Relaxed structures from a DFT study of these cases:
- an N dangling bond (backed by two Si) with Se in place of the N near the interface of Si3N4 on the polar faces of GaN
- an N dangling bond (backed by two Si) near the interface of Si3N4 on the polar faces of GaN

They can include metastable forms and reference structures, such as a clean host or a free molecule. Learned potentials proposed many of the starting structures, and made any amorphous part.

A periodic cell (Ga75H20N145SeSi50), relaxed in HSE06:
291
Lattice="11.4786 0 0 -0.4415 11.4701 0 -0.2932 -0.2245 23.9293" pbc="T T T"
H 2.182 8.8 0.007
H 7.246 10.272 0.027
N 10.177 1.211 0.454
N 9.185 4.371 0.714
N -0.013 6.539 0.74
N 7.002 1.945 0.829
N 6.14 4.964 0.778
N 10.559 9.599 0.849
N 4.324 11.058 0.774
N 1.698 0.402 0.894
N 3.86 2.696 0.85
N 0.77 3.537 0.864
N 3.052 5.755 0.937
N 5.273 8.059 0.928
N 8.316 7.336 0.959
N 2.187 8.842 1.035
N 7.431 10.378 1.013
Ga 8.748 2.468 1.265
Ga 9.249 10.942 1.32
Ga 0.418 1.655 1.377
Ga 5.704 3.153 1.43
Ga 4.753 6.245 1.442
Ga 10.133 7.82 1.438
Ga 6.544 0.247 1.457
Ga 3.393 0.875 1.461
Ga 2.589 4.054 1.494
Ga 10.942 4.805 1.5
Ga 7.855 5.54 1.484
Ga 1.781 7.003 1.457
Ga 0.848 10.162 1.465
Ga 7.009 8.594 1.578
Ga 3.944 9.328 1.553
N 8.801 2.485 3.287
N 9.222 10.921 3.311
N 6.54 0.178 3.412
N 3.487 0.929 3.418
N 0.36 1.723 3.359
N 5.661 3.245 3.387
N 2.573 3.975 3.437
N 10.964 4.793 3.408
N 7.88 5.531 3.404
N 4.822 6.3 3.413
N 1.694 7.06 3.433
N 10.104 7.831 3.383
N 0.813 10.113 3.433
N 7.009 8.595 3.483
N 3.93 9.354 3.469
Ga 1.691 0.441 4.008
Ga 10.096 1.217 4.004
Ga 7.018 1.976 3.967
Ga 3.909 2.713 4.043
Ga 0.809 3.481 4.033
Ga 9.205 4.241 4.016
Ga 6.106 5.013 4.039
Ga 3.033 5.78 4.012
Ga 8.348 7.316 4.05
Ga 10.528 9.637 4.015
Ga 7.462 10.412 4.019
Ga -0.054 6.574 4.06
Ga 5.24 8.066 4.086
Ga 2.13 8.847 4.051
Ga 4.355 11.147 4.082
N 7.008 1.974 5.941
N 1.692 0.451 5.981
N 10.092 1.212 5.97
N 3.906 2.729 5.993
N 0.811 3.496 5.984
N 9.209 4.261 5.963
N 6.115 5.019 5.979
N 3.026 5.787 5.975
N -0.071 6.568 6.002
N 8.337 7.331 5.986
N 5.23 8.08 6.017
N 2.132 8.864 6
N 10.524 9.638 5.97
N 7.453 10.403 5.972
N 4.346 11.151 6.023
Ga 6.562 0.198 6.61
Ga 3.448 0.956 6.634
Ga 0.379 1.718 6.636
Ga 8.76 2.477 6.597
Ga 5.675 3.23 6.6
Ga 2.58 4.008 6.615
Ga 10.977 4.772 6.608
Ga 7.88 5.54 6.582
Ga 4.786 6.286 6.615
Ga 1.714 7.071 6.605
Ga 10.098 7.867 6.619
Ga 7.003 8.616 6.592
Ga 3.897 9.36 6.623
Ga 0.81 10.143 6.629
Ga 9.211 10.903 6.624
N 8.752 2.49 8.548
N 7.872 5.56 8.517
N 1.714 7.081 8.546
N 6.991 8.625 8.534
N 6.546 0.19 8.572
N 3.444 0.962 8.587
N 0.383 1.722 8.606
N 5.665 3.231 8.552
N 2.576 4.011 8.571
N 10.987 4.782 8.558
N 4.786 6.282 8.56
N 10.101 7.9 8.566
N 3.892 9.352 8.562
N 0.812 10.146 8.6
N 9.206 10.906 8.582
Ga 9.198 4.294 9.127
Ga -0.06 6.597 9.136
Ga 8.325 7.351 9.125
Ga 5.231 8.076 9.145
Ga 10.081 1.223 9.196
Ga 6.988 1.974 9.192
Ga 3.897 2.744 9.219
Ga 0.83 3.507 9.241
Ga 6.121 5.011 9.164
Ga 3.01 5.795 9.2
Ga 2.13 8.855 9.213
Ga 7.438 10.393 9.196
Ga 4.316 11.137 9.177
Ga 1.704 0.441 9.282
Ga 10.54 9.678 9.281
N 9.188 4.34 11.048
N 8.327 7.379 11.039
N 10.054 1.246 11.133
N 6.13 4.983 11.116
N 2.999 5.804 11.145
N -0.072 6.638 11.054
N 5.238 8.043 11.082
N 4.272 11.093 11.112
N 6.983 1.963 11.16
N 3.894 2.755 11.172
N 0.823 3.529 11.236
N 2.139 8.836 11.167
N 7.421 10.392 11.165
N 1.713 0.436 11.26
N 10.544 9.747 11.308
Ga 10.951 4.866 11.633
Ga 6.468 0.157 11.709
Ga 8.764 2.566 11.688
Ga 7.862 5.621 11.705
Ga 4.788 6.25 11.708
Ga 10.074 7.904 11.713
Ga 6.984 8.586 11.708
Ga 3.923 9.283 11.732
Ga 0.343 1.715 11.839
Ga 5.66 3.22 11.777
Ga 1.666 7.057 11.792
Ga 3.487 0.964 11.858
Ga 2.602 4.052 11.905
Ga 9.12 11.005 11.859
Ga 0.917 10.112 11.976
H 3.771 1.132 13.444
H 0.185 1.519 13.381
N 6.096 0.008 13.541
N 8.924 2.961 13.536
N 10.777 5.205 13.556
N 8.062 5.772 13.619
N 4.995 6.099 13.611
N 9.963 7.827 13.607
N 6.957 8.273 13.604
N 1.377 7.162 13.71
N 4.045 8.687 13.728
N 2.952 4.264 13.779
N 9.02 0.011 13.913
N 5.572 3.142 13.883
N 1.551 9.858 13.909
H -0.034 4.55 13.988
H 6.544 3.393 14.095
Si 9.14 4.579 14.061
Si 8.377 7.405 14.137
H 4.26 9.623 14.101
Si -0.245 6.845 14.209
Si 5.471 7.605 14.196
H 0.407 2.677 14.419
Si 4.542 4.647 14.365
Si 2.352 8.382 14.431
H 9.321 10.997 14.471
Si 5.596 1.342 14.566
Si 6.961 11.182 14.594
Si 8.822 1.723 14.688
N 0.527 3.411 15.121
Si 2.162 3.885 15.226
Si 0.878 10.672 15.181
N 7.25 1.371 15.269
N 1.517 0.874 15.457
N 10.666 10.693 15.623
N 9.188 4.34 15.73
N 3.376 2.766 15.845
N 8.442 7.813 15.85
N 4.662 0.499 15.893
N 10.075 1.855 15.878
N -0.422 6.759 15.939
N 5.664 7.633 15.928
N 6.612 10.17 15.899
N 4.693 4.869 16.115
N 2.769 8.134 16.123
Si -0.108 0.846 16.241
Si 10.588 3.464 16.151
Si 3.01 1.206 16.274
H 9.027 5.132 16.334
N 1.943 5.245 16.32
Si 7.031 8.581 16.432
Si 4.318 7.988 16.845
N 1.289 10.143 16.815
Si 9.813 7.573 16.853
Si 5.324 10.917 16.876
Si 4.539 3.355 16.988
Si 0.468 5.712 17.033
H 6.438 2.095 17.054
Si 3.389 5.365 17.18
Si -0.362 10.242 17.253
N 4.284 9.637 17.436
Si 2.555 9.355 17.478
N 11.087 4.204 17.581
N 5.707 2.383 17.709
N 10.321 8.915 17.847
N -0.153 0.359 17.939
N 2.569 1.386 17.921
H 6.928 6.061 17.886
N 6.868 0.144 18.141
N 9.517 6.45 18.104
N 3.76 6.777 18.141
N 7.109 8.779 18.139
N 3.5 4.014 18.209
H 2.012 0.65 18.329
N 0.728 6.735 18.4
H 8.807 2.198 18.762
Si 8.06 6.008 18.837
Si 7.385 10.383 18.849
Si 2.702 2.733 18.976
Si 5.914 1.294 19.136
Si 10.161 3.919 19.075
Si 2.176 7.191 19.149
N 9.741 2.238 19.155
N 2.241 8.914 19.151
Si 10.749 6.585 19.344
Si 10.421 0.679 19.411
N 8.451 4.441 19.386
N 8.992 10.68 19.439
Si 10.126 9.294 19.545
Si 6.588 8.121 19.714
N 5.042 -0.064 19.928
Si 4.38 6.221 19.949
N 1.378 3.076 20.043
N -0.417 5.057 20.045
N 3.909 2.24 20.078
N 5.494 4.874 20.177
N 2.626 5.9 20.241
N 4.984 7.867 20.241
N 0.007 10.04 20.2
N 7.625 6.898 20.257
N 10.068 7.791 20.333
N 6.684 9.757 20.302
N 6.473 2.469 20.353
N 2.173 0.295 20.541
Si 7.192 4.026 20.457
Si 1.717 9.977 20.519
Si 1.189 4.74 20.688
Si 3.809 0.664 20.809
Si 4.963 3.314 20.763
Si 4.862 9.779 20.78
H -0.338 10.732 20.873
Si 1.178 1.592 21.084
N 11.031 0.935 21.153
Si 8.825 7.4 21.48
N 3.237 9.928 21.573
Si 7.33 10.1 21.907
N 8.41 0.288 22.134
Se 1.05 7.89 22.136
N 7.39 4.28 22.193
N 8.287 8.769 22.297
H 7.599 0.833 22.44
N 4.55 3.611 22.406
N 0.762 4.867 22.386
N 9.555 6.018 22.425
N 5.593 10.148 22.392
N 4.121 0.926 22.481
Si 9.848 1.25 22.51
N 10.147 3.029 22.541
N 1.709 2.306 22.571
H 5.51 6.088 22.569
Si 8.99 4.377 22.874
Si -0.217 6.248 22.88
Si 4.101 10.808 22.949
Si 5.813 4.694 22.962
Si 3.456 2.383 23.06
Si 0.404 3.357 23.068
H 5.002 7.895 23.84
H 10.276 9.327 23.758
H 8.004 7.249 23.876

A periodic cell (Ga75H20N145SeSi50), relaxed in HSE06:
291
Lattice="11.4786 0 0 -0.4415 11.4701 0 -0.2932 -0.2245 23.9293" pbc="T T T"
H 7.237 10.271 0.024
N 10.159 1.21 0.451
N 9.164 4.374 0.708
N -0.021 6.556 0.688
N 6.984 1.947 0.824
N 3.838 2.704 0.842
N 6.121 4.969 0.771
N 10.538 9.602 0.826
N 4.301 11.067 0.767
N 1.681 0.409 0.875
N 0.751 3.541 0.853
N 3.037 5.758 0.914
N 5.253 8.064 0.916
N 8.295 7.338 0.951
N 2.163 8.842 0.956
N 7.412 10.381 1.011
Ga 8.73 2.468 1.263
Ga 9.229 10.947 1.321
Ga 0.399 1.656 1.372
Ga 5.686 3.159 1.418
Ga 4.738 6.247 1.431
Ga 1.77 7.005 1.433
Ga 10.11 7.824 1.42
Ga 0.83 10.168 1.44
Ga 6.524 0.25 1.451
Ga 3.375 0.884 1.451
Ga 2.572 4.06 1.484
Ga 10.923 4.809 1.483
Ga 7.833 5.542 1.477
Ga 3.922 9.332 1.531
Ga 6.989 8.597 1.573
N 8.79 2.486 3.282
N 9.212 10.921 3.306
N 6.527 0.179 3.406
N 3.473 0.932 3.408
N 0.349 1.724 3.351
N 5.648 3.247 3.378
N 2.561 3.98 3.426
N 10.954 4.8 3.389
N 7.868 5.533 3.397
N 4.808 6.302 3.402
N 1.681 7.068 3.404
N 10.093 7.832 3.364
N 3.91 9.354 3.446
N 0.803 10.112 3.406
N 6.996 8.597 3.477
Ga 1.68 0.44 4
Ga 10.085 1.219 4.002
Ga 7.005 1.978 3.962
Ga 3.897 2.716 4.037
Ga 0.798 3.485 4.025
Ga 9.194 4.244 4.009
Ga 6.093 5.014 4.033
Ga 3.02 5.784 4.003
Ga -0.064 6.578 4.049
Ga 8.337 7.318 4.042
Ga 2.117 8.849 4.044
Ga 10.519 9.637 4.005
Ga 7.449 10.413 4.015
Ga 5.225 8.068 4.076
Ga 4.341 11.148 4.072
N 7.002 1.974 5.935
N 1.685 0.448 5.973
N 10.087 1.211 5.965
N 3.898 2.73 5.986
N 0.805 3.496 5.974
N 9.205 4.261 5.954
N 6.109 5.02 5.972
N 3.018 5.79 5.964
N -0.075 6.568 5.989
N 8.334 7.331 5.978
N 5.222 8.082 6.007
N 2.125 8.864 5.99
N 10.52 9.638 5.959
N 7.448 10.403 5.967
N 4.339 11.151 6.012
Ga 6.555 0.199 6.606
Ga 3.442 0.955 6.631
Ga 0.374 1.718 6.634
Ga 8.756 2.478 6.594
Ga 5.669 3.231 6.597
Ga 2.574 4.009 6.611
Ga 10.973 4.773 6.605
Ga 7.875 5.54 6.577
Ga 4.779 6.287 6.61
Ga 1.708 7.072 6.604
Ga 10.095 7.867 6.615
Ga 6.998 8.616 6.588
Ga 3.891 9.361 6.62
Ga 0.804 10.142 6.63
Ga 9.208 10.902 6.621
N 8.754 2.489 8.544
N 5.664 3.229 8.547
N 7.875 5.558 8.51
N 1.714 7.08 8.543
N 6.993 8.622 8.528
N 6.545 0.188 8.566
N 3.443 0.96 8.584
N 0.385 1.72 8.603
N 2.575 4.01 8.566
N 10.988 4.782 8.553
N 4.786 6.28 8.554
N 10.105 7.898 8.56
N 3.89 9.35 8.557
N 0.813 10.143 8.598
N 9.209 10.904 8.578
Ga 9.201 4.293 9.13
Ga -0.057 6.594 9.14
Ga 8.33 7.348 9.123
Ga 5.231 8.075 9.142
Ga 10.083 1.222 9.198
Ga 6.989 1.973 9.19
Ga 3.895 2.743 9.22
Ga 0.831 3.507 9.244
Ga 6.124 5.009 9.161
Ga 3.011 5.793 9.201
Ga 2.131 8.853 9.219
Ga 7.44 10.393 9.193
Ga 4.316 11.135 9.178
Ga 1.704 0.437 9.286
Ga 10.542 9.675 9.286
N 8.341 7.373 11.035
N 10.062 1.243 11.135
N 9.197 4.338 11.05
N 6.139 4.979 11.11
N 3.005 5.8 11.144
N -0.061 6.632 11.057
N 5.246 8.041 11.076
N 4.278 11.089 11.113
N 6.991 1.96 11.155
N 3.896 2.753 11.173
N 0.829 3.527 11.237
N 2.146 8.83 11.172
N 7.428 10.393 11.159
N 1.716 0.427 11.263
N 10.551 9.742 11.314
Ga 10.96 4.864 11.645
Ga 6.475 0.155 11.711
Ga 8.771 2.564 11.692
Ga 7.87 5.619 11.71
Ga 4.797 6.247 11.703
Ga 10.088 7.896 11.722
Ga 6.997 8.584 11.698
Ga 3.931 9.277 11.739
Ga 0.351 1.712 11.846
Ga 5.665 3.214 11.774
Ga 1.675 7.051 11.806
Ga 3.489 0.959 11.861
Ga 2.606 4.05 11.918
Ga 9.127 11.002 11.863
Ga 0.928 10.103 11.995
H 3.754 1.116 13.444
H 0.203 1.53 13.39
N 6.11 0.013 13.544
N 8.941 2.96 13.54
N 10.797 5.199 13.574
N 8.083 5.772 13.623
N 5.017 6.096 13.598
N 9.991 7.816 13.617
N 6.984 8.275 13.585
N 1.399 7.139 13.727
N 4.063 8.679 13.727
N 2.956 4.278 13.792
N 9.033 0.01 13.922
N 5.581 3.133 13.867
N 1.571 9.826 13.933
H -0.015 4.54 14.001
H 6.551 3.385 14.082
Si 9.156 4.576 14.07
Si 8.398 7.41 14.135
H 4.273 9.612 14.11
Si -0.221 6.837 14.239
Si 5.498 7.605 14.183
Si 4.558 4.645 14.354
H 0.452 2.676 14.455
Si 2.385 8.35 14.457
H 9.331 10.989 14.476
Si 5.61 1.342 14.572
Si 6.971 11.189 14.604
Si 8.841 1.726 14.699
N 0.559 3.414 15.153
Si 0.898 10.626 15.214
N 7.265 1.379 15.273
Si 2.186 3.913 15.26
N 1.532 0.831 15.479
N 10.68 10.669 15.643
N 9.209 4.335 15.738
N 3.378 2.753 15.841
N 8.466 7.839 15.841
N 4.67 0.485 15.894
N 10.104 1.854 15.885
N 5.705 7.646 15.893
N 6.617 10.18 15.908
N -0.393 6.775 15.982
N 4.714 4.839 16.085
N 2.819 8.07 16.143
Si -0.093 0.825 16.25
Si 10.616 3.471 16.167
Si 3.024 1.193 16.273
H 9.042 5.124 16.345
N 1.966 5.263 16.383
Si 7.048 8.591 16.423
N 1.296 10.065 16.845
Si 9.811 7.58 16.865
Si 4.39 7.939 16.88
Si 5.307 10.892 16.889
Si 4.545 3.346 16.976
H 6.433 2.069 17.05
Si 0.499 5.746 17.107
Si 3.454 5.394 17.196
Si -0.354 10.22 17.271
Si 2.557 9.24 17.507
N 4.284 9.603 17.465
N 11.084 4.225 17.605
N 5.708 2.37 17.705
N 2.582 1.377 17.918
H 6.848 6.056 17.864
N 10.299 8.918 17.876
N -0.142 0.342 17.955
N 6.864 0.138 18.148
N 9.436 6.449 18.09
N 4.051 6.715 18.091
N 7.1 8.778 18.137
N 3.515 4.008 18.198
H 2.021 0.643 18.322
N 0.633 6.779 18.512
H 8.77 2.173 18.728
Si 7.975 6.002 18.811
Si 2.691 2.74 18.949
Si 7.378 10.378 18.853
Si 5.919 1.292 19.133
N 9.7 2.227 19.129
Si 10.107 3.909 19.062
N 2.208 8.909 19.217
Si 10.4 0.68 19.402
N 8.399 4.441 19.363
Si 10.62 6.551 19.353
N 8.983 10.681 19.456
Si 10.113 9.298 19.57
Si 1.768 7.308 19.682
Si 6.541 8.136 19.708
Si 4.331 6.272 19.81
N 5.015 -0.046 19.929
N 1.33 3.062 19.995
N 3.849 2.286 20.108
N 10.982 5.031 20.065
N 5.461 4.905 20.172
N 2.592 5.865 20.203
N 7.564 6.893 20.246
N 10.003 7.789 20.347
N 4.937 7.919 20.251
N 6.664 9.766 20.301
N -0.004 10.027 20.273
N 6.427 2.485 20.352
Si 7.138 4.046 20.441
N 2.162 0.34 20.517
Si 1.721 10.072 20.503
Si 1.144 4.694 20.642
Si 3.801 0.716 20.803
Si 4.92 3.36 20.752
Si 4.822 9.768 20.772
H -0.366 10.74 20.915
N 11.008 0.944 21.143
Si 1.149 1.612 21.062
Si 8.75 7.396 21.473
N 3.191 9.943 21.589
Si 7.289 10.1 21.905
Se 1.056 7.806 21.991
N 8.384 0.284 22.137
N 7.358 4.285 22.185
N 8.237 8.76 22.312
H 7.576 0.833 22.445
N 4.52 3.635 22.406
N 0.732 4.84 22.354
N 9.513 6.01 22.411
N 5.558 10.152 22.387
N 4.101 0.944 22.479
Si 9.82 1.246 22.503
N 10.115 3.022 22.54
N 1.685 2.31 22.552
H 5.499 6.113 22.572
Si -0.267 6.182 22.843
Si 8.949 4.364 22.865
Si 5.785 4.713 22.949
Si 4.075 10.825 22.94
Si 3.437 2.402 23.048
Si 0.375 3.341 23.059
H 10.211 9.342 23.735
H 4.992 7.896 23.828
H 7.974 7.258 23.869
H 1.922 8.611 23.865
